Crystal, Case, Functional, Remark, Work function with the adsorbate [eV]
bare Ru(0001), "intact adsorbed WF6, coverage 0.99 per nm²", r²SCAN on r²SCAN+rVV10 geometries, -, 6.04
0.25 ML O(fcc)/Ir(111)-(2×2), "intact adsorbed H2O2, at a coverage of 0.98/nm²", r²SCAN on r²SCAN+rVV10 geometries, "at best metastable, as a reacted form is lower", 5.65
pristine molybdenum (110) substrate, "reacted CF2 (split into CF (on Mo) and F (on Mo)), at a coverage of 0.89/nm²", r²SCAN on r²SCAN+rVV10 geometries, other products may be lower, 4.85